Simulation summary

Compound, Space group, System, Functional, Remark, Formation energy [eV/atom]
AuAg2InSn4, P-3m1, -, PBEsol, -, 0.0
ZrPt6Ag, P4/mmm, -, SCAN, doubtful: it includes the strain energy of another functional's geometry, -0.6
CaPd5AlGa, Cmmm, -, MS2, doubtful: it includes the strain energy of another functional's geometry, -0.7
CsLiHgTe2, I-4m2, -, AM05, -, -0.9
In5C3N, P63mc, -, HSE06, doubtful: it includes the strain energy of another functional's geometry, 0.8
Cs2RbZn12As9, Cmmm, -, PET-MAD-S 1.6 (machine-learned potential), -, -0.4
ZrScZn4, P63mc, -, PET-OMAD-S (machine-learned potential), -, -0.3
Zr4MoC4, I4/m, -, PBEsol, -, -0.7
SnGe12Si, R3m, -, BEEF-vdW, doubtful: it includes the strain energy of another functional's geometry, 0.1
CoRh6Ag, P4/mmm, -, HSE06, not the ground state; doubtful: it includes the strain energy of another functional's geometry, 0.1
CaYB2Se6, R-3, -, rSCAN, doubtful: it includes the strain energy of another functional's geometry, -0.9
ZnBiP, P3m1, -, HSE06, -, 0.1
C4H9PO4Se, Pc, -, rVV10, -, -0.5
Ta3Si4Ge2, C2, -, SCAN+rVV10, doubtful: it includes the strain energy of another functional's geometry, -0.4
Pd3AgCu4In4, P3m1, -, r2SCAN, doubtful: it includes the strain energy of another functional's geometry, -0.2
HfPtSi, P-62m, -, PBEsol, -, -1.1
PuCo3C, Pm-3m, -, PBEsol, -, 0.0
Ta4Nb3W, P4/mmm, -, RPA@r2SCAN, -, 0.0
In3AlNSb3, P3m1, -, LAK, doubtful: it includes the strain energy of another functional's geometry, 0.0
TlErS2, P63/mmc, -, PET-OMat-S (machine-learned potential), -, -1.5
C6H14Fe2N4O4Se2, P-1, -, rVV10, -, -0.3
MgAu4In2, I4/mmm, -, PET-MAD-S 1.6 (machine-learned potential), -, -0.2
Mg3LiHg2, P4/mmm, -, PBEsol+D3(BJ), doubtful: it includes the strain energy of another functional's geometry, -0.3
Ga4C2SSe, I-4, -, MS2, -, -0.1
Ti6Ge2Pt, P-62m, -, HSE06, -, -0.7
MgGeSbAs, Ama2, "C2-ordered, unlike-pair fraction 58%", MS2, doubtful: it includes the strain energy of another functional's geometry, -0.1
Lu4ScAl5, P4/mmm, -, MS-B86bl, doubtful: it includes the strain energy of another functional's geometry, -0.4
BaGe2, P-3m1, -, PET-OMAD-S (machine-learned potential), -, -0.5
Ba2FePbS6, P4/mmm, -, PBEsol, -, -0.8
PdLi4, Immm, -, r2SCAN+SOC, doubtful: it includes the strain energy of another functional's geometry, -0.2
In4CuO7, C2/m, -, r2SCAN, -, -1.5
URuGa5, P4/mmm, -, GAM, not the ground state; doubtful, -0.5